crystal	space group	system	method	remark	surface energy γ [J/m^2]
(11-20)-oriented FeCo$_{3}$Pd$_{2}$ surface	No. 156	t$_{film}$ = 7.8 Å	PBEsol	-	2.17
V8Au	I4/mmm	(110) surface, 12.5 Å film	vdW-DF3-opt1	doubtful: it includes the strain energy of another functional's geometry	3.30
HfTiCu	P4/nmm	(001) surface, 10.6 Å film	optB88-vdW	doubtful: it includes the strain energy of another functional's geometry	2.64
(111)-oriented Ti$_{6}$In$_{2}$N surface	No. 225	t$_{film}$ = 14.3 Å	r²SCAN+SOC	doubtful: it includes the strain energy of another functional's geometry	1.79
(101)-oriented γ-zirconium monohydride surface	-	t$_{film}$ = 8.1 Å	WC	doubtful: it includes the strain energy of another functional's geometry	1.68
(100)-oriented BaZnAlSi$_{2}$ surface	No. 119	t$_{film}$ = 4.4 Å	HSEsol	doubtful: it includes the strain energy of another functional's geometry	0.87
(0001)-oriented Co$_{3}$PtNi$_{3}$ surface	No. 176	t$_{film}$ = 10.2 Å	HSE06	doubtful: it includes the strain energy of another functional's geometry	1.27
In3Ga2As2Sb3	I-4m2	(100) surface, 8.7 Å film	PBEsol	-	0.48
(100)-oriented Zr$_{6}$AuAg surface	No. 139	t$_{film}$ = 11.2 Å	PBEsol	-	1.79
(110)-oriented AuAgSb surface	No. 216	t$_{film}$ = 9.1 Å	HSE06	doubtful: it includes the strain energy of another functional's geometry	0.51
(100)-oriented LaFeIrSi$_{2}$ surface	No. 119	t$_{film}$ = 12.2 Å	HSE06	doubtful: it includes the strain energy of another functional's geometry	0.97
Sr5Ca2	C2/m	(110) surface, 10.6 Å film	r2SCAN	-	0.48
(100)-oriented Y$_{2}$Ni$_{2}$Cu$_{3}$ surface	No. 12	t$_{film}$ = 4.4 Å	BEEF-vdW	doubtful: it includes the strain energy of another functional's geometry	1.08
(010)-oriented CsAsH surface	No. 12	t$_{film}$ = 5.6 Å	PET-OMAD-S (machine-learned potential)	-	0.22
Au3Cu3Ga	P63/m	(0001) surface, 11.2 Å film	r2SCAN	-	0.99
MgSc3Ni2	P4/mmm	(110) surface, 8.9 Å film	PET-OMat-S (machine-learned potential)	-	1.07